Within DFT-r2SCAN, Pd_Ta in anosovite-type tantalum(V) nitride (on the 4c site with 6 N neighbours at a mean 2.08 Å) is found to have a distance between Pd and its nearest neighbor N in the -3 charge state of 1.95 Å, a distance of the Pd atom from the lattice site, charge -3 of 0.23 Å, a distance between Pd and its nearest neighbor N in the -5 charge state of 2.05 Å and a distance of the Pd atom from the lattice site, charge -5 of 1.27 Å. Pd_Al in Al7BN8 (Cm) (an ordered alloy, on the 4b site with 4 N neighbours at a mean 1.90 Å) was studied in DFT-r2SCAN (remark: this charge state isn't settled), where its distance between Pd and its nearest neighbor N in the -1 charge state equals 2.10 Å and its distance of the Pd atom from the lattice site, charge -1 equals 0.32 Å.